Simulation summary

According to PBE, Ge2CSe6 in C222 (at p = 3 GPa) has a maximum first-shell bond length around carbon of 1.992 Å and a ΔV/V_0 of -8.132 %. According to PBE, NbW3C4 in Imm2 (+3% (100) biaxial strain) has a maximum first-shell bond length around carbon of 2.306 Å and an out-of-plane strain ε_⊥ for the (100) orientation of -1.718 %. At the PBEsol level, Si5C3Ge2 in Cm (+3.6% uniaxial strain along [001]) shows a maximum first-shell bond length around carbon of 1.946 Å and an average transverse strain of -1.010 %. At the PBE level, Hf4CN3 in Cmmm (+1% biaxial strain in the (001) plane) shows a maximum first-shell bond length around carbon of 2.279 Å and an out-of-plane strain ε_⊥ for the (001) orientation of -0.592 %. According to PBEsol, Si2CGe in Pmn21 (-0.75% biaxial strain in the (001) plane) has a maximum first-shell bond length around carbon of 1.965 Å and an out-of-plane strain ε_⊥ for the (001) orientation of 0.294 %. At the r2SCAN level, Ta6NbC7 in Immm (-1% (001) biaxial strain) shows a maximum first-shell bond length around carbon of 2.244 Å and an out-of-plane strain ε_⊥ for the (001) orientation of 0.593 %. At the r2SCAN level, TaNb2CN2 in Imm2 (+1.5% (001) biaxial strain) shows a maximum first-shell bond length around carbon of 2.228 Å and an out-of-plane strain ε_⊥ for the (001) orientation of -1.374 %. At the r2SCAN level, GeSi9C2 in Cm (-1.5% biaxial strain in the (010) plane) shows a maximum first-shell bond length around carbon of 2.073 Å and an out-of-plane strain ε_⊥ for the (010) orientation of 0.850 %. According to PBE, Nb2CN in Imm2 (+1.5% biaxial strain in the (010) plane) has a maximum first-shell bond length around carbon of 2.290 Å and an out-of-plane strain ε_⊥ for the (010) orientation of -0.429 %. According to r2SCAN, Ti2NbCN2 in Amm2 (-0.5% (100) biaxial strain) has a maximum first-shell bond length around carbon of 2.175 Å and an out-of-plane strain ε_⊥ for the (100) orientation of 0.194 %. At the r2SCAN level, SiCO4 in P21 (+1.6% biaxial strain in the (010) plane) shows a maximum first-shell bond length around carbon of 1.392 Å and an out-of-plane strain ε_⊥ for the (010) orientation of -0.289 %.